aqueous [PtCl(OH)5]²⁻ (octahedral, singlet) was studied in B3LYP-D4/C-PCM with no outer waters, where its bond distance R(Pt–Cl) equals 2.386 angstrom, its minimum Pt–OH bond distance equals 2.008 angstrom and its greatest platinum–oxygen distance to coordinated OH⁻ equals 2.030 angstrom.
aqueous [PtCl2(OH)4]²⁻ (octahedral, singlet) was studied in B3LYP-D4/C-PCM with no outer waters, where its bond distance R(Pt–Cl) equals 2.387 angstrom, its minimum Pt–OH bond distance equals 2.011 angstrom and its greatest platinum–oxygen distance to coordinated OH⁻ equals 2.033 angstrom.